Computed values

A Te self-interstitial (Te<sub>i</sub>) in Cu<sub>2</sub>HfTe<sub>3</sub> (space group C2/m, no. 12) (in the growth limit that most favours this defect) was studied in r2SCAN with HSE06 band edges (remark: further charges may be stable), where its defect formation energy of the 0 charge state for E<sub>F</sub> at the valence band edge equals 2.01 eV and its defect formation energy of the -1 charge state for E<sub>F</sub> at the valence band edge equals 3.05 eV.